DFT results

Compound & Space group & Case & Theory & Remark & Result \\
\hline
bare Mo(110) & - & tricarbonyl(cycloheptatriene)molybdenum adsorbed, 1.12 nm² cell & RPBE//r2SCAN+rVV10 & not checked against measurements; the adsorbed molecule has a nearly broken bond & ΔE$_{ads}$ for the molecularly adsorbed state (negative = stable) -2.30 eV \\
adsorbed layer of SiH$_{3}$ on Si-terminated NiSi$_{2}$(111) & - & simulation cell of 1.15 nm² in the surface plane & RPBE//rev-vdW-DF2 & not checked against measurements & mean formation energy per adsorbate at 7.8 per nm², against SiH$_{4}$(g) and H$_{2}$(g) 0.30 eV; mean formation energy per adsorbate at 8.7 per nm², against SiH$_{4}$(g) and H$_{2}$(g) 0.57 eV; mean formation energy per adsorbate at 9.5 per nm², against SiH$_{4}$(g) and H$_{2}$(g) 0.80 eV \\
Al3Sc & Pm-3m & slip by 1/6[11-2] on (111), between atomic planes 2.29 Å apart, under 3% compressive strain along the plane's normal, counting the work against that constant stress & RPBE on r2SCAN geometries & not checked against measurements & unstable SFE with out-of-plane relaxation only 641 mJ/m²; GSFE at full slip (normal relaxation only) 601 mJ/m² \\
HfO$_{2}$ (Pca2₁) doped with Ti at 6.25% of the cation sublattice & - & zero external stress, one Hf$_{30}$Ti$_{2}$O$_{64}$ SQS supercell, one domain, index 1 for the long axis and 3 for the polar axis, pointing along P relative to fluorite & HSE06 hybrid DFT & not checked against measurements & piezoelectric coefficient e$_{33}$ -1.71 C/m2; piezoelectric coefficient e$_{31}$ -2.98 C/m2; piezoelectric coefficient e$_{32}$ -1.93 C/m2; piezoelectric coefficient e$_{15}$ -0.56 C/m2; piezoelectric coefficient e$_{24}$ 0.46 C/m2 \\